Task: estimate the PBEsol ΔSCF on r²SCAN+rVV10 geometries result for a C atom (bonded to H, 2 C and La; one of 12 alike) of intact adsorbed La(iPrCp)3 on OH-terminated α-cristobalite SiO$_{2}$(101) bearing 4.9 single Si–OH groups per square nanometer (coverage 0.61 per nm²) (remark: not checked against measurements; less sure, as electrons probably drifted into a level that the hole pulls down).
Answer: core-level C 1s binding-energy shift (relative to C bonded to H, 2 C and La in gaseous La(iPrCp)3, 1.41, 1.42 and 2.85 Å from its heavy neighbours) -0.49 eV

Task: estimate the PBEsol ΔSCF on r²SCAN+rVV10 geometries result for a C atom (in C12H14Hf; bonded to 3 C and Hf; C-C 1.41 to 1.49 Å, C-Hf 2.61 Å) of the adsorbed product of the step O-H* + O-Hf(MeCp)2(OMe)* → (O)2Hf(MeCp)2* + MeOH (earlier: Hf(MeCp)2Me(OMe) binds at O-H and loses Me as CH4) on hydroxylated monoclinic HfO2(-111), with 2.3 terminal OH and 2.3 bridging OH per nm² (coverage 0.76 per nm²) (remark: not checked against measurements; the product may have lower forms).
Answer: core-level C 1s binding-energy shift (relative to C bonded to 3 C and Hf in gaseous Hf(MeCp)2Me(OMe)) 0.06 eV

Q: What does HSE06 ΔSCF give for an added C atom (bonded to 4 C at 1.63 to 1.69 Å; 5.8 Å into the 4H-SiC from the interface at the Si face (0001) of 4H-SiC) at C on Si's site (charge 0; 5.8 Å into the 4H-SiC from the interface at the Si face (0001) of 4H-SiC) in a stack of nitrided SiO$_{2}$ layer on the basal faces of 4H-SiC (remark: atoms' shifts narrowly missed their lab check; one small model of the interface)?
A: The core-level C 1s binding-energy shift (relative to the mean line inside the 4H-SiC without the defect) is 3.36 eV.

Task: estimate the PBEsol ΔSCF on r²SCAN+rVV10 geometries result for a C atom (in C2H6N; bonded to 3 H and N; one of 2 alike) of the adsorbed product of the step HfCp(NMe2)3 → Hf(C5H5)(NMe2)2* + NMe2* on bare Si(100), with buckled dimers (p(2×2)) (coverage 0.85 per nm²) (remark: not checked against measurements; the product may have lower forms).
Answer: core-level C 1s binding-energy shift (relative to C bonded to 3 H and N in gaseous HfCp(NMe2)3) -0.36 eV

Task: estimate the RPBE ΔSCF on r²SCAN+rVV10 geometries result for a C atom (bonded to O and Mo, and to Ni and Al of the surface; one of 2 alike) of intact adsorbed Mo(CO)6 on pristine NiAl (110) facet (coverage 1.08 per nm²) (remark: not checked against measurements; at best metastable, as a reacted form is lower).
Answer: core-level C 1s binding-energy shift (relative to C bonded to O and Mo in gaseous hexacarbonylmolybdenum, after adding the adsorbate-free surface's work function) -3.07 eV

Task: estimate the HSE06 ΔSCF on r²SCAN+rVV10 geometries result for a C atom (in C2H6AlO3; bonded to 3 H and Al) of the adsorbed product of the step O-AlMe2* + O3 → O-AlMe(CH2-OOOH)* (earlier: AlMe3 monomer binds at O-H and loses Me as CH4) on hydroxylated α-Al$_{2}$O$_{3}$(0001) surface with 15.3 bridging OH groups per nm² (coverage 0.73 per nm²) (remark: not checked against measurements; the product may have lower forms).
Answer: core-level C 1s binding-energy shift (relative to C bonded to 3 H and Al in gaseous AlMe3) -2.03 eV

Q: What does r²SCAN ΔSCF on r²SCAN+rVV10 geometries give for a C atom (bonded to H, N and C; one of 2 alike) of intact adsorbed pyridine on bare Al(111) (coverage 0.91 per nm²) (remark: not checked against measurements)?
A: The core-level C 1s binding-energy shift (relative to C bonded to H, N and C in gaseous pyridine, after adding the adsorbate-free surface's work function) is -1.89 eV, the initial-state part of the C 1s shift (relative to C bonded to H, N and C in gaseous pyridine, after adding the adsorbate-free surface's work function) is 1.66 eV and the final-state (screening) part of the C 1s shift (relative to C bonded to H, N and C in gaseous pyridine, after adding the adsorbate-free surface's work function) is -3.55 eV.

Q: What does HSE06 ΔSCF on r²SCAN geometries give for the vacancy–P complex (VC–PSi) in 4H-SiC (4H polytype, charge +1, on the C site with 4 Si at 1.88 to 1.90 Å and the Si site with 4 C at 1.89 to 1.90 Å, atom: C with 1 P at 1.86 Å and 3 Si at 1.88 to 1.90 Å, 1.9 Å from the defect) (remark: such values missed their lab check)?
A: The core-level C 1s binding-energy shift (relative to the same site in the perfect crystal) is 0.73 eV and the core-level C 1s binding-energy shift (relative to the mean over C's sites in the perfect crystal) is 0.76 eV.

Q: What does r²SCAN ΔSCF on r²SCAN+rVV10 geometries give for a C atom (bonded to F and 2 C, and to Ru of the surface; C-F 1.41 Å, C-C 1.44 to 1.47 Å, C-surface Ru 2.14 Å) of intact adsorbed hexafluorobutadiene on clean Ru(0001) (coverage 0.99 per nm²) (remark: not checked against measurements)?
A: The core-level C 1s binding-energy shift (relative to C bonded to 2 C and F in gaseous C4F6, after adding the adsorbate-free surface's work function) is -2.99 eV, the initial-state part of the C 1s shift (relative to C bonded to 2 C and F in gaseous C4F6, after adding the adsorbate-free surface's work function) is 0.42 eV and the final-state (screening) part of the C 1s shift (relative to C bonded to 2 C and F in gaseous C4F6, after adding the adsorbate-free surface's work function) is -3.41 eV.

Q: What does PBEsol ΔSCF on r²SCAN+rVV10 geometries give for a C atom (in C9H24N3Zr; bonded to 3 H and N; one of 3 alike) of the adsorbed product of the step O-H* + Zr(NEtMe)4 → O-Zr(NEtMe)3* + HNEtMe on hydroxylated monoclinic ZrO2(-111), with 4.5 bridging OH per nm² (coverage 0.75 per nm²) (remark: not checked against measurements; the product may have lower forms)?
A: The core-level C 1s binding-energy shift (relative to C bonded to 3 H and N in gaseous Zr(NEtMe)4) is -0.80 eV.

Q: What does PBEsol ΔSCF on r²SCAN+rVV10 geometries give for a C atom (bonded to 2 H, O and C; C-O 1.46 Å, C-C 1.51 Å) of intact adsorbed Si(OEt)4 on bare amorphous InGaZnO4 (coverage 0.86 per nm²) (remark: not checked against measurements; one small patch, and a learned potential made the glass; at best metastable, as a reacted form is lower)?
A: The core-level C 1s binding-energy shift (relative to C bonded to 2 H, O and C in gaseous Si(OEt)4) is 0.24 eV.

Q: What does r²SCAN ΔSCF on r²SCAN+rVV10 geometries give for a C atom (bonded to 3 C and Ru) of intact adsorbed Ru(EtCp)2 on clean W(110) (coverage 0.88 per nm²) (remark: not checked against measurements; partly dissociated, with a bond stretched by over 18%)?
A: The core-level C 1s binding-energy shift (relative to C bonded to 3 C and Ru in gaseous Ru(EtCp)2, after adding the adsorbate-free surface's work function) is -0.38 eV, the initial-state part of the C 1s shift (relative to C bonded to 3 C and Ru in gaseous Ru(EtCp)2, after adding the adsorbate-free surface's work function) is 1.97 eV and the final-state (screening) part of the C 1s shift (relative to C bonded to 3 C and Ru in gaseous Ru(EtCp)2, after adding the adsorbate-free surface's work function) is -2.35 eV.

Q: What does RPBE ΔSCF on r²SCAN+rVV10 geometries give for a C atom (bonded to O and Mo, and to Co of the surface) of intact adsorbed Mo(CO)6 on clean CoSi$_{2}$(111) with the surface stacking sequence Si/Co/Si (coverage 0.91 per nm²) (remark: not checked against measurements; at best metastable, as a reacted form is lower)?
A: The core-level C 1s binding-energy shift (relative to C bonded to O and Mo in gaseous hexacarbonylmolybdenum, after adding the adsorbate-free surface's work function) is -2.93 eV.

Task: estimate the r²SCAN ΔSCF on r²SCAN+rVV10 geometries result for a C atom (bonded to 2 H, C and Al; C-C 1.53 Å, C-Al 2.03 Å) of intact adsorbed AlEt3 on Mo(110), with half a layer of O in threefold hollows (2×1) (coverage 0.89 per nm²) (remark: not checked against measurements; at best metastable, as a reacted form is lower).
Answer: core-level C 1s binding-energy shift (relative to C bonded to 2 H, C and Al in gaseous AlEt3, after adding the adsorbate-free surface's work function) -1.27 eV, initial-state part of the C 1s shift (relative to C bonded to 2 H, C and Al in gaseous AlEt3, after adding the adsorbate-free surface's work function) 1.41 eV and final-state (screening) part of the C 1s shift (relative to C bonded to 2 H, C and Al in gaseous AlEt3, after adding the adsorbate-free surface's work function) -2.68 eV

Task: estimate the PBEsol ΔSCF on r²SCAN+rVV10 geometries result for a C atom (bonded to H, 2 C and Ir; one of 7 alike) of intact adsorbed (1,3-cyclohexadiene)(methylcyclopentadienyl)iridium on (2×2)-O_fcc/Ir(111) at θ_O = 0.25 (coverage 0.98 per nm²) (remark: not checked against measurements).
Answer: core-level C 1s binding-energy shift (relative to C bonded to H, 2 C and Ir in gaseous Ir(MeCp)(chd), 1.42, 1.43 and 2.27 Å from its heavy neighbours, after adding the adsorbate-free surface's work function) 0.36 eV

Q: What does HSE06 ΔSCF on r²SCAN+rVV10 geometries give for a C atom (in C5H8O2; bonded to O and 2 C, and to Ge of the surface) of reacted acetylacetone (enol) (inserted into a surface Ge-Si bond) on Si$_{0.5}$Ge$_{0.5}$(100) with every Si–Ge dimer saturated by OH (on Si) and H (on Ge), adjacent dimers in a row oppositely oriented (coverage 0.82 per nm²) (remark: not checked against measurements; one random arrangement of the alloy; other products may be lower)?
A: The core-level C 1s binding-energy shift (relative to C bonded to O and 2 C in gaseous Hacac, 1.25, 1.43 and 1.50 Å from its heavy neighbours) is -2.52 eV.